- GaB2P2Sb (P3m1, no. 156): GGA-PBEsol bulk elastic modulus 108 GPa
- Rh3CuGa2 (P-3m1, no. 164): PET-OMat-S (machine-learned potential) bulk elastic modulus 184 GPa
- LiZnPtSn (F-43m, no. 216): GGA-PBEsol bulk elastic modulus 109 GPa
- GeSSe (I212121, no. 24): PET-MAD-S 1.6 (machine-learned potential) bulk elastic modulus 22 GPa
- W3Cu2Al3 (P3m1, no. 156): PET-OMat-S (machine-learned potential) bulk elastic modulus 146 GPa
- Hf4ZrTiN4 (P2/m): SevenNet-0 (machine-learned potential) bulk elastic modulus 197 GPa
- MoW3Ir2Cu2 (C222): MACE-MPA-0 (machine-learned potential) bulk elastic modulus 314 GPa
- V3C2 (R-3c): MACE-MPA-0 (machine-learned potential) bulk elastic modulus 300 GPa
- TaPt2Ni (I-4m2, no. 119): PET-OMat-S (machine-learned potential) bulk elastic modulus 245 GPa
- Be2F3I (Cm, no. 8): PET-MAD-S 1.6+D3(BJ) (machine-learned potential) bulk elastic modulus 14 GPa
- Ga3AlP2Sb2 (P3m1, no. 156): GGA-PBEsol bulk elastic modulus 65 GPa
- PdFe8 (I4/mmm, no. 139): GGA-PBEsol bulk elastic modulus 168 GPa
- RbTaSI3Cl (P1, no. 1): r²SCAN bulk elastic modulus 7 GPa
- LaRhCo2 (R-3m): GGA-PBEsol bulk elastic modulus 117 GPa
- Ti2WRh (P4/mmm, no. 123): GGA-PBEsol bulk elastic modulus 210 GPa
- CdIn2GeSbAs3 (Cm, no. 8): PET-OMat-S+D3(BJ) (machine-learned potential) bulk elastic modulus 53 GPa